SrSiN<sub>2</sub> [P2<sub>1</sub>/c] / DFT-r2SCAN / volumetric mass density: 4.33 g/cm3 / energy above the lowest-energy combination of other phases: -90 meV per atom / energy of cohesion: 5.40 eV/atom
HgPt<sub>2</sub>I<sub>6</sub> [I4/mcm] / r²SCAN+rVV10 / E<sub>form</sub>: -0.1 eV/atom